compound, space group, case, theory, remark, electron affinity (EA) [eV]
MoSn₄S₁₀ (molybdenum tin sulfide), "C2/m, No. 12", "nanosheet, 1 layer", HISS, doubtful, 6.23